Crystal & System & Method & Remark & Result \\
\hline
amorphous 2:3:1 indium-gallium-zinc oxide & Zn atom (bonded to 4 O at 1.89 to 2.02 Å) (the lower in coupling of 2 such), defect-free, quenched sample 6 & HSE06 on r2SCAN geometries & such values missed their lab check; a learned potential made the glass; the sign means little, as η is near 1 & ⁶⁷Zn NMR quadrupolar coupling parameter C_Q 14.9 MHz \\
amorphous Ga-Zn oxide (Ga:Zn = 1:1) & Zn atom (bonded to 4 O at 1.89 to 2.01 Å), defect-free, quenched sample 4 & HSE06 on r2SCAN geometries & such values missed their lab check; a learned potential made the glass & ⁶⁷Zn NMR quadrupolar coupling parameter C_Q -18.7 MHz \\
indium zinc oxide (amorphous, 1 In per 5 Zn) & Zn atom (bonded to 5 O; 3.49 Å from the defect) at an O vacancy (charge +2; the missing O was bonded to 2 In and 2 Zn; nearest metals In at 2.2 Å, Zn at 2.2 Å, In at 2.4 Å, Zn at 2.5 Å and Zn at 3.2 Å) & r²SCAN & such values missed their lab check; a learned potential made the glass; the structure isn't a minimum in HSE06 & ⁶⁷Zn NMR quadrupolar coupling parameter C_Q 29.9 MHz; asymmetry parameter η of the electric field gradient tensor 0.79 \\
amorphous 5:1:3 indium-gallium-zinc oxide & Zn atom (bonded to 4 O; 3.04 Å from the defect) at interstitial H (charge -1; as H on metal; nearest metals In at 2.0 Å, In at 2.0 Å, Zn at 2.6 Å, Zn at 3.0 Å and Ga at 3.2 Å) & r²SCAN & such values missed their lab check; a learned potential made the glass; usually not the lowest form at this charge & ⁶⁷Zn NMR quadrupolar coupling parameter C_Q -16.1 MHz; asymmetry parameter η of the electric field gradient tensor 0.74 \\
indium zinc oxide (amorphous, 1 In per 2 Zn) & Zn atom (bonded to 4 O; to 5 O without the defect; 3.54 Å from the defect) at an O vacancy holding one H (charge +1; as H on metal; the missing O was bonded to 1 In and 3 Zn; nearest metals Zn at 1.9 Å, Zn at 2.0 Å, In at 2.3 Å, Zn at 2.6 Å and Zn at 3.4 Å) & LAK on r2SCAN geometries & such values missed their lab check; a learned potential made the glass & ⁶⁷Zn NMR quadrupolar coupling parameter C_Q -23.9 MHz \\
amorphous 4:2:3 indium-gallium-zinc oxide & Zn atom (with a share of the trapped electrons; neighbours O at 1.86, 2.00 and 2.21 Å; nearest metal In at 2.60 Å; 1.64 Å from the defect) at an O vacancy with one H 3.7 Å away (charge -1; as H on metal; the missing O was bonded to 1 In, 1 Ga and 2 Zn; the metals nearest to the vacant site are Zn at 1.6 Å, In at 2.0 Å, In at 2.2 Å, Zn at 2.3 Å and Ga at 3.0 Å) & HSE06 on r2SCAN geometries & such values missed their lab check; a learned potential made the glass; it may ionize in a larger cell; metals trap two of the electrons, and in HSE06 such forms are almost never as stable as charge +1; the sign means little, as η is near 1 & ⁶⁷Zn NMR quadrupolar coupling parameter C_Q -27.3 MHz; asymmetry parameter η of the electric field gradient tensor 0.90 \\
amorphous 2:1:3 indium-gallium-zinc oxide & Zn atom (bonded to 4 O; 3.13 Å from the defect) at an O vacancy holding one H (charge -1; as H on metal; the missing O was bonded to 2 In and 1 Ga; nearest metals Ga at 2.0 Å, In at 2.4 Å, In at 2.4 Å, Zn at 3.1 Å and Ga at 3.1 Å) & HSE06 on r2SCAN geometries & such values missed their lab check; a learned potential made the glass; it may ionize in a larger cell; metals trap two of the electrons, and in HSE06 such forms are almost never as stable as charge +1; includes a lasting rearrangement of the glass & ⁶⁷Zn NMR quadrupolar coupling parameter C_Q 26.5 MHz \\
gallium zinc oxide (amorphous, 1 Ga per 2 Zn) & Zn atom (bonded to 3 O at 1.87 to 1.95 Å), defect-free, quenched sample 4 & HSE06 on r2SCAN geometries & such values missed their lab check; a learned potential made the glass & ⁶⁷Zn NMR quadrupolar coupling parameter C_Q 49.4 MHz \\